Simulation summary

We ran r²SCAN+rVV10 on Fe₇Al (space group No. 139) and found that its degree of elongation of the equilibrium particle shape is 1, its degree of flatness of the equilibrium particle shape is 1.04, its surface energy weighted by Wulff facet area fractions is 2.737 J/m2, its energy of formation of a 5 nm nanocrystal is 0.150 eV atom⁻¹ and its sphericity of the equilibrium crystal shape is 0.97.

When Nb₄O₅ (space group No. 137) is calculated with r2SCAN, the degree of elongation of the equilibrium particle shape is 1.05, the degree of flatness of the equilibrium particle shape is 1, the surface energy weighted by Wulff facet area fractions is 1.572 J/m2, the energy of formation of a 5 nm nanocrystal is -2.253 eV atom⁻¹ and the sphericity of the equilibrium crystal shape is 0.90.

We ran r2SCAN on Ta₃VO₈ (space group No. 8) and found that its degree of elongation of the equilibrium particle shape is 1.12, its degree of flatness of the equilibrium particle shape is 1.018, its Wulff area fraction of the main facet family is 32 %, its surface energy weighted by Wulff facet area fractions is 1.02 J/m2, its energy of formation of a 5 nm nanocrystal is -2.749 eV atom⁻¹ and its sphericity of the equilibrium crystal shape is 0.90.

When BiAlTeO₆ (space group No. 149) is calculated with r²SCAN+rVV10, the degree of elongation of the equilibrium particle shape is 1, the degree of flatness of the equilibrium particle shape is 1.2, the Wulff area fraction of the main facet family is 34 %, the surface energy weighted by Wulff facet area fractions is 1.20 J/m2, the energy of formation of a 5 nm nanocrystal is -1.781 eV atom⁻¹ and the sphericity of the equilibrium crystal shape is 0.942.

We ran r2SCAN on MnFe₃Al₄ (space group No. 123) and found that its degree of elongation of the equilibrium particle shape is 1.1, its degree of flatness of the equilibrium particle shape is 1, its surface energy weighted by Wulff facet area fractions is 1.646 J/m2 and its energy of formation of a 5 nm nanocrystal is -0.082 eV atom⁻¹.

When Cs₂SrTa₂O₇ (space group No. 139) is calculated with r2SCAN, the degree of elongation of the equilibrium particle shape is 1, the degree of flatness of the equilibrium particle shape is 8.2 and the Wulff area fraction of the main facet family is 82 %.

We ran r2SCAN on Mn₃Pd₅ (space group No. 65) and found that its degree of elongation of the equilibrium particle shape is 1.02, its degree of flatness of the equilibrium particle shape is 1, its surface energy weighted by Wulff facet area fractions is 1.64 J/m2, its energy of formation of a 5 nm nanocrystal is -0.285 eV atom⁻¹ and its sphericity of the equilibrium crystal shape is 0.94.

We ran r2SCAN on TaNb2W2 (space group Cmcm) and found that its degree of elongation of the equilibrium particle shape is 1.01, its degree of flatness of the equilibrium particle shape is 1.04, its surface energy weighted by Wulff facet area fractions is 2.85 J/m2, its energy of formation of a 5 nm nanocrystal is 0.338 eV atom⁻¹ and its sphericity of the equilibrium crystal shape is 0.94.

We ran r²SCAN+rVV10 on MgHg3Se4 (space group P-43m) and found that its degree of elongation of the equilibrium particle shape is 1, its degree of flatness of the equilibrium particle shape is 1, its Wulff area fraction of the main facet family is 100 %, its surface energy weighted by Wulff facet area fractions is 0.27 J/m2 and its energy of formation of a 5 nm nanocrystal is -0.452 eV atom⁻¹.

When Zr₃FeSi₃ (space group No. 12) is calculated with r2SCAN, the degree of elongation of the equilibrium particle shape is 1.05, the degree of flatness of the equilibrium particle shape is 1.01, the Wulff area fraction of the main facet family is 15 %, the surface energy weighted by Wulff facet area fractions is 1.967 J/m2, the energy of formation of a 5 nm nanocrystal is -0.595 eV atom⁻¹ and the sphericity of the equilibrium crystal shape is 0.95.

We ran r2SCAN on Sc₅N₄ (space group No. 166) and found that its degree of elongation of the equilibrium particle shape is 1, its degree of flatness of the equilibrium particle shape is 1.055, its surface energy weighted by Wulff facet area fractions is 1.37 J/m2 and its energy of formation of a 5 nm nanocrystal is -1.782 eV atom⁻¹.

We ran r2SCAN on double perovskite LiBa₂ReO₆ and found that its degree of elongation of the equilibrium particle shape is 1, its degree of flatness of the equilibrium particle shape is 1, its Wulff area fraction of the main facet family is 56 %, its surface energy weighted by Wulff facet area fractions is 0.673 J/m2, its energy of formation of a 5 nm nanocrystal is -2.518 eV atom⁻¹ and its sphericity of the equilibrium crystal shape is 0.91.

We ran r2SCAN on Sc₂PtSi₃ (space group No. 69) and found that its degree of elongation of the equilibrium particle shape is 1.01, its degree of flatness of the equilibrium particle shape is 1.06, its surface energy weighted by Wulff facet area fractions is 1.225 J/m2, its energy of formation of a 5 nm nanocrystal is -0.747 eV atom⁻¹ and its sphericity of the equilibrium crystal shape is 0.92.

When hcp Hf (space group P63/mmc) is calculated with r2SCAN, the degree of elongation of the equilibrium particle shape is 1.02, the degree of flatness of the equilibrium particle shape is 1, the Wulff area fraction of the main facet family is 44 %, the surface energy weighted by Wulff facet area fractions is 2.009 J/m2, the energy of formation of a 5 nm nanocrystal is 0.346 eV atom⁻¹ and the sphericity of the equilibrium crystal shape is 0.97.

When Sc₆CoSb₂ (space group No. 189) is calculated with r²SCAN+rVV10, the degree of elongation of the equilibrium particle shape is 1.13, the degree of flatness of the equilibrium particle shape is 1, the Wulff area fraction of the main facet family is 26 %, the surface energy weighted by Wulff facet area fractions is 1.32 J/m2, the energy of formation of a 5 nm nanocrystal is -0.442 eV atom⁻¹ and the sphericity of the equilibrium crystal shape is 0.97.

We ran r2SCAN on Ti₂Ga (space group No. 194) and found that its degree of elongation of the equilibrium particle shape is 1, its degree of flatness of the equilibrium particle shape is 1.05, its Wulff area fraction of the main facet family is 52 %, its surface energy weighted by Wulff facet area fractions is 1.88 J/m2, its energy of formation of a 5 nm nanocrystal is -0.219 eV atom⁻¹ and its sphericity of the equilibrium crystal shape is 0.94.